Computed values

- (112)-oriented CmSi2 surface [No. 141], terminated by Si over Cm: r²SCAN half the trace of the surface stress tensor (tensile positive) 2.4 N/m
- (110)-oriented MgCu2-type Pt2Y surface, terminated by half a layer of Pt over YPt: r²SCAN half the trace of the surface stress tensor (tensile positive) 0.5 N/m
- Au3In [Pmmn], (010) surface, ending in half a plane of AuIn over 2 Au: r²SCAN half the trace of the surface stress tensor (tensile positive) 1.0 N/m
- (110)-oriented CdHg2 surface [No. 139], terminated by CdHg2 over CdHg2: r²SCAN half the trace of the surface stress tensor (tensile positive) 0.5 N/m
- (10-1)-oriented ZrCu2Sr2Se5 surface [No. 12], terminated by Cu over Se: r²SCAN half the trace of the surface stress tensor (tensile positive) 0.2 N/m
- (010)-oriented gallium(II) oxide surface [No. 44], terminated by half a layer of O over Ga: r²SCAN half the trace of the surface stress tensor (tensile positive) 1.0 N/m
- (10-14)-oriented CoAgF3 surface [No. 167], terminated by F over AgCoF: r2SCAN+U half the trace of the surface stress tensor (tensile positive) 0.7 N/m
- (101)-oriented GaIn4Zn surface [No. 97], terminated by half a layer of Ga over In: r²SCAN half the trace of the surface stress tensor (tensile positive) 0.3 N/m